First-principles data

Calculations on a neutral Ca monovacancy (VCa) in intermetallic Ca2MgAu (space group P4/mmm, no. 123) (supercell size: 32 atoms, reference: pure elements) with r²SCAN+SOC (remark: doubtful: it includes the strain energy of another functional's geometry) yield a formation enthalpy of 1.52 eV. With r²SCAN, we obtain for a neutral Sc vacancy (site 2 of 3) in Sc5IrPt4 (space group P4/mmm) (40-atom cell) a mean radial shift ⟨Δr⟩ of the defect's first neighbours (negative if inward) of 0.030 Å and a max. displacement of host atoms of 0.239 Å. With r²SCAN, we obtain for Ba4Cu4TeSSe4 (space group P-1, no. 2) a formation enthalpy of -1.29 eV per atom. Calculations on the intermetallic Au2SnBi(100) surface (space group Pmmn, no. 59) (11.0 Å thick film) with GGA-PBEsol (remark: doubtful) yield a density of states N(E) averaged over approximately E_F ± 0.2 eV of 0.417 states/eV per atom. With r²SCAN+SOC, we obtain for the (001) surface of Sc2Hf2N3 (scandium hafnium nitride) (space group C2/m, no. 12) (10.8 Å thick film) a density of states N(E) averaged over approximately E_F ± 0.2 eV of 0.386 states/eV per atom. With LAK, we obtain for intermetallic W6PdIr (space group Pm-3, no. 200) a formation enthalpy of 0.15 eV per atom. With PET-OMat-S (machine-learned potential), we obtain for the intermetallic BaZnIn3(100) surface (space group I4mm, no. 107) (9.4 Å thick film) a surface energy γ of 0.51 J/m². With WC, we obtain for the ordered Cd0.8Hg0.2S(100) surface (space group Imm2, no. 44) (8.3 Å thick film) a calculated energy gap of 1.63 eV.